DFT results

Formula  Symmetry  Case  Functional  Remark  Result
Ti6NbMo2  P-3m1  -  DFT-r2SCAN  -  universal elastic anisotropy (AU) 0.62
Y8CN3  R-3m  -  r2SCAN+rVV10  -  main component Vzz of the EFG tensor at C 0.67 ×10²¹ V/m²; EFG asymmetry (C) 0.00; main component Vzz of the EFG tensor at N -0.57 ×10²¹ V/m²; EFG asymmetry (N) 0.96; N quadrupolar coupling constant CQ (absolute value) 0.283 MHz; highest-frequency N NQR line 0.280 MHz
Li3V5O8  C2/m  -  r2SCAN+U shifted to the HSE06 gap  -  index of refraction at 589 nm 1.43
Sr4ZnAl  P4/mmm  -  DFT-r2SCAN  -  density of states at the Fermi energy 0.55 per eV per atom; band-structure Sommerfeld coefficient γ_band 7.74 mJ/(mol K²)
Ba4TiN4  P-1  O replacing N, 2i, frac. coords. 0.46 0.18 0.13, atomic μ fixed by the host's decomposition phases  r2SCAN with HSE06 band edges  further charges may be stable  ΔHf (EF = E_VBM + Eg/2) 0.26 eV
MnRhCu2  P4/mmm  -  r2SCAN + spin-orbit coupling  -  orbital moment of Mn for c-axis magnetisation 0.024 Bohr magnetons; μ_orb of Mn (spins ∥ a) 0.015 Bohr magnetons; μ_orb of Rh (spins ∥ a) -0.008 Bohr magnetons
ZnSe2O5  Pbcn  Al replacing Zn, at the chemical potentials of the host's decomposition phases  r2SCAN with HSE06 band edges  -  formation energy (charge +1, Fermi level at VBM) -1.25 eV
Rb3Na3MnBr8  R-3m  -  r2SCAN + spin-orbit coupling  -  orbital moment of Mn for c-axis magnetisation 0.012 Bohr magnetons; μ_orb of Mn (spins ∥ a) 0.012 Bohr magnetons
BaCoRuO5  P-1  -  DFT-r2SCAN  -  spin-wave stiffness coefficient 1030 meV Å²; exchange stiffness 4.0 pJ/m
CuRuO(AsO4)  P-1  -  DFT-r2SCAN  -  hole eff. mass (9° from c) 1.5 m_0; effective hole mass along a direction 5 degrees from the crystallographic b axis 14 m_0
Mg4Ru2GeSi  P-6m2  -  DFT-r2SCAN  -  luminous transmittance of a 10 nm thick film 37 %
La2Co3RuAs4  P-4m2  -  r2SCAN + spin-orbit coupling  -  La orbital moment for magnetization along the b axis -0.004 Bohr magnetons
Bi(0001) on K-ended KMgF3(001) (cubic perovskite structure)  -  -  r2SCAN+rVV10  this method failed a lab check: a work of adhesion's change between two substrates  work of separation 0.17 J/m²; W_adh (upper limit 2 × metal surface energy) 0.17 J/m²
Ba2WO3F4  Cc  Cl replacing O, Wyckoff site 4a, (x, y, z) = (0.06, 0.41, 0.18), atomic chemical potentials minimizing the defect formation energy  r2SCAN with HSE06 band edges  -  ΔHf (EF = E_VBM + Eg/2) 0.09 eV
La2CrO6  C2/c  electrons  HSE06 + spin-orbit coupling  The electrons are so heavy that they may hop rather than move in bands, which the calculation assumes  maximum PF/τ at 300 K 11 ×10¹⁰ W/(m K² s); maximum PF/τ at 600 K 15 ×10¹⁰ W/(m K² s); maximum PF/τ at 900 K 15 ×10¹⁰ W/(m K² s)
rutile GeO2  P42/mnm  Mn on Ge's site, in the growth that favours it most  r2SCAN with HSE06 band edges  -  ΔHf (EF = E_VBM + Eg/2) 0.07 eV
Bi2OS2(001) on copper scandium oxide (11-20)  -  -  r2SCAN+rVV10 with HSE06 band edges  -  valence-band offset (Bi2OS2 minus CuScO2) 0.00 eV; conduction-band offset (Bi2OS2 minus CuScO2) -2.99 eV
FeCr2S4  C2/m  -  DFT-r2SCAN  -  average atomic basin volume of iron from Bader analysis 10.5 Å3; average atomic basin volume of chromium from Bader analysis 9.5 Å3; average atomic basin volume of sulfur from Bader analysis 22.1 Å3
a-BaO–silicon interface  -  -  DFT-r2SCAN  a learned potential made the glass; this method failed its lab check  density of the dielectric 5.281 g/cm3; electronic contribution to the insulator's dielectric constant 3.736
Ba2ZrTaS6  P2_1/c  positive charge carriers (holes)  HSE06 + spin-orbit coupling  -  thermoelectric power (TEP) at 300 K with doping of 1e+20 per cubic centimetre -9 μV/K
Ca3NS  C2/c  -  DFT-r2SCAN  -  total magnetic moment per atom 0.00 μB per atom
Zr2CrSi2  P4/mbm  -  DFT-r2SCAN  With all its spins parallel, the crystal lies 13 meV per spin above this order in r2SCAN, which is far less than in the model. So its spins don't follow the model, and none of these values can be relied on  θCW -18 K
MgAu2Zn2  I4/mmm  197Au Mössbauer spectrum  DFT-r2SCAN  -  gold quadrupole splitting Δ -3.70 mm/s; main component Vzz of the EFG tensor at Au -34.8 ×10²¹ V/m²; EFG asymmetry (Au) 0.00
WOBr4  I4  -  r2SCAN+rVV10  -  rms thermal displacement of W atoms parallel to c at 298 K 0.076 angstrom; rms thermal displacement of W atoms normal to the c axis at 298 K 0.115 angstrom; rms thermal displacement of O atoms parallel to c at 298 K 0.080 angstrom; rms thermal displacement of O atoms normal to the c axis at 298 K 0.136 angstrom; rms thermal displacement of Br atoms parallel to c at 298 K 0.146 angstrom; rms thermal displacement of Br atoms normal to the c axis at 298 K 0.134 angstrom